Compound & Symmetry & Functional & Remark & Ratio of bulk to shear moduli (K/G) & Longitudinal sound velocity [km/s] & Speed of sound (transverse waves) [km/s] & Average acoustic velocity [km/s] & T$_{Debye}$ [K] & Minimum lattice thermal conductivity [W/(m·K)] \\
\hline
orthorhombic LaCu$_2$Sn & Pmmn & DFT-r2SCAN & metallic, and in good metals electrons carry most of the heat & 2.42 & 3.99 & 2.06 & 2.30 & 249 & 0.59 \\
tetragonal FeNiPd & I4mm & DFT-r2SCAN & metallic, and in good metals electrons carry most of the heat & 2.81 & 5.34 & 2.62 & 2.95 & 377 & 1.1 \\
cubic Cd$_4$Al$_6$MoO$_{16}$ & I-43m & DFT-r2SCAN & - & 2.74 & 5.79 & 2.87 & 3.22 & 394 & 1.1 \\
orthorhombic Mg$_7$InGa$_5$ & Imm2 & DFT-r2SCAN & metallic, and in good metals electrons carry most of the heat & 3.09 & 4.17 & 1.98 & 2.23 & 243 & 0.61 \\
Sr3IrN3 & P63/m & DFT-r2SCAN & metallic, and in good metals electrons carry most of the heat & 1.84 & 4.57 & 2.56 & 2.85 & 316 & 0.75 \\
La8As3PSe4 & R-3m & r²SCAN+rVV10 & metallic, and in good metals electrons carry most of the heat & 1.76 & 4.62 & 2.62 & 2.92 & 284 & 0.59 \\
orthorhombic La$_2$SnBi & Cmcm & r²SCAN+rVV10 & metallic, and in good metals electrons carry most of the heat & 1.98 & 3.56 & 1.95 & 2.18 & 200 & 0.39 \\
tetragonal Mg$_2$Rh$_4$InGe & P4/mmm & DFT-r2SCAN & metallic, and in good metals electrons carry most of the heat & 1.93 & 5.57 & 3.08 & 3.43 & 417 & 1.1 \\